Computed values

Task: estimate the PBEsol+SOC result for the (101) surface plane of tetragonal InPu (P4/mmm, tetragonal) (slab thickness = 10.5 Å).
Answer: near-Fermi-level density of states (DOS, window half-width ≈ 0.2 eV) 2.511 states/eV per atom

Task: estimate the GGA-PBEsol result for MgLa3Pt2AuIn2 (Amm2).
Answer: near-Fermi-level density of states (DOS, window half-width ≈ 0.2 eV) 0.686 states/eV per atom, G_VRH 29.39 GPa, Hill-averaged Young's modulus 79.15 GPa, Voigt-Reuss-Hill Poisson ratio ν_VRH 0.347, longitudinal wave speed cL in a polycrystal 3.557 km s⁻¹ and transverse wave speed cT in a polycrystalline solid 1.723 km s⁻¹

Task: estimate the r2SCAN meta-GGA result for a (110) slab of InAuMgCa (thickness: approx. 12 Å, indexing: ordered cell, substitution: Al for outermost In).
Answer: near-Fermi-level density of states (DOS, window half-width ≈ 0.2 eV) 0.486 states/eV per atom

Q: What does r2SCAN meta-GGA give for the (001) surface plane of orthorhombic RhMg2Sr (Cmcm, orthorhombic) (slab thickness = 12.0 Å)?
A: The near-Fermi-level density of states (DOS, window half-width ≈ 0.2 eV) is 0.419 states/eV per atom.

Q: What does DFT-LDA give for the (110) surface plane of orthorhombic Ni2Nb (Cmcm, orthorhombic) (slab thickness = 7.7 Å)?
A: The near-Fermi-level density of states (DOS, window half-width ≈ 0.2 eV) is 0.675 states/eV per atom.

Q: What does SOGGA give for the (100) surface plane of orthorhombic CuAu5 (Cmmm, orthorhombic) (slab thickness = 9.8 Å) (remark: doubtful)?
A: The near-Fermi-level density of states (DOS, window half-width ≈ 0.2 eV) is 0.359 states/eV per atom.

Q: What does r2SCAN meta-GGA give for a (100) slab of Ni3Rh (~8 Å thick ({0001} of the parent hexagonal lattice), outermost Ni replaced by Fe)?
A: The near-Fermi-level density of states (DOS, window half-width ≈ 0.2 eV) is 0.829 states/eV per atom, the spin polarisation near the Fermi level is -61.09 % and the max. atomic spin moment ms is 3.086 Bohr magnetons.

Q: What does DFT-LDA give for the (110) surface plane of tetragonal CrGeO4 (I41md, tetragonal) (slab thickness = 6.6 Å)?
A: The near-Fermi-level density of states (DOS, window half-width ≈ 0.2 eV) is 0.359 states/eV per atom, the spin polarisation near the Fermi level is 99.88 % and the max. atomic spin moment ms is 2.361 Bohr magnetons.

Task: estimate the HSE06 hybrid DFT result for a (11-20) slab of AlCu2Co (thickness ≈ 8 Å, Sn substituted for the outermost Al).
Answer: near-Fermi-level density of states (DOS, window half-width ≈ 0.2 eV) 0.276 states/eV per atom, spin polarisation near the Fermi level -0.63 % and max. atomic spin moment ms 1.919 Bohr magnetons

Task: estimate the r2SCAN meta-GGA result for the (100) surface of Sr4Sb2N (I4/mmm) (10.0 Å film).
Answer: near-Fermi-level density of states (DOS, window half-width ≈ 0.2 eV) 1.087 states/eV per atom

Task: estimate the r2SCAN meta-GGA result for the (010) surface plane of orthorhombic NiPdGeSi (Pmc21, orthorhombic) (slab thickness = 11.8 Å).
Answer: near-Fermi-level density of states (DOS, window half-width ≈ 0.2 eV) 0.462 states/eV per atom

Q: What does r2SCAN meta-GGA give for the (110) surface plane of tetragonal AgPd4Ca5 (P4/mmm, tetragonal) (slab thickness = 9.9 Å)?
A: The near-Fermi-level density of states (DOS, window half-width ≈ 0.2 eV) is 0.334 states/eV per atom.

Task: estimate the HSE06 hybrid DFT result for trigonal Cu2YbLiP2 (P-3m1, trigonal).
Answer: near-Fermi-level density of states (DOS, window half-width ≈ 0.2 eV) 0.347 states/eV per atom

Q: What does GGA-PBEsol give for hexagonal CoMn3 (P63/mmc, hexagonal)?
A: The near-Fermi-level density of states (DOS, window half-width ≈ 0.2 eV) is 1.124 states/eV per atom.

Task: estimate the SG4 result for the (11-20) surface plane of diyttrium carbide electride (R-3m, rhombohedral) (slab thickness = 5.3 Å).
Answer: near-Fermi-level density of states (DOS, window half-width ≈ 0.2 eV) 1.173 states/eV per atom

Q: What does HSE06 hybrid DFT give for monoclinic TaWAs3 (C2/m, monoclinic)?
A: The near-Fermi-level density of states (DOS, window half-width ≈ 0.2 eV) is 0.283 states/eV per atom.

Q: What does r2SCAN+rVV10 give for the (10-10) surface of Ti3In3Al2 (P-62m) (12.8 Å film)?
A: The near-Fermi-level density of states (DOS, window half-width ≈ 0.2 eV) is 0.644 states/eV per atom.

Task: estimate the r2SCAN meta-GGA result for the (001) surface plane of orthorhombic InNbTi2 (Cmcm, orthorhombic) (slab thickness = 7.1 Å).
Answer: near-Fermi-level density of states (DOS, window half-width ≈ 0.2 eV) 1.381 states/eV per atom

Q: What does OFR2 give for CaIrGaAl (C2/m)?
A: The near-Fermi-level density of states (DOS, window half-width ≈ 0.2 eV) is 0.471 states/eV per atom.

Q: What does HSE06 hybrid DFT give for the (100) surface plane of tetragonal Zn2AgPt2 (P4/mbm, tetragonal) (slab thickness = 11.0 Å)?
A: The near-Fermi-level density of states (DOS, window half-width ≈ 0.2 eV) is 0.207 states/eV per atom.

Task: estimate the HSE06 hybrid DFT result for the (010) surface plane of monoclinic Al4Ni2NbTa (Cm, monoclinic) (slab thickness = 9.4 Å).
Answer: near-Fermi-level density of states (DOS, window half-width ≈ 0.2 eV) 0.495 states/eV per atom

Task: estimate the r2SCAN+SOC result for the (110) surface plane of cubic SnAgMg (F-43m, cubic) (slab thickness = 13.7 Å).
Answer: near-Fermi-level density of states (DOS, window half-width ≈ 0.2 eV) 0.475 states/eV per atom

Task: estimate the v2-sregTM result for tetragonal AlGaAu2Ca (I-4m2, tetragonal).
Answer: near-Fermi-level density of states (DOS, window half-width ≈ 0.2 eV) 0.464 states/eV per atom

Task: estimate the r2SCAN meta-GGA result for hexagonal CoNbGe (P63mc, hexagonal) (remark: doubtful: the average over energy may be far from the value at the Fermi level itself, and can even change the other way).
Answer: near-Fermi-level density of states (DOS, window half-width ≈ 0.2 eV) 0.250 states/eV per atom